Within HSE06, P replacing Si paired with H at an interstitial site in 4H-SiC (P6_3mc, #186) (4H polytype, charge +1, spin 1/2, on the hexagonal site of Si, about C3v symmetry, nucleus: C with 1 H at 1.09 Å and 3 Si at 1.86 Å, 2.84 Å from the atom with the most spin) (remark: this charge is never the stable one) is found to have a smallest-magnitude principal value of the ¹³C hyperfine tensor of 18.5 MHz, an intermediate-magnitude principal value of the ¹³C hyperfine tensor of 18.5 MHz, a principal ¹³C hyperfine coupling constant of largest magnitude of 38.8 MHz and a core contribution to A_iso(¹³C) of -7.18 MHz.